PBEsol gives a (001)-cut slab of Co3 Se4 (about 11 Å thick, with S for the outermost Se) a calculated band gap of 0.00 eV.